Simulation summary

With r2SCAN+SOC, we obtain for Si₈C₅Ge₃ (space group Cm) a density of states within about 0.4 eV of the Fermi level of 0.111 states/eV per atom. With r2SCAN+rVV10, we obtain for an Al_Sn⁰ center in Sr₃Al₂SnGe (space group Imm2) (35-atom host supercell) a density of states within about 0.4 eV of the Fermi level of 0.288 states/eV per atom.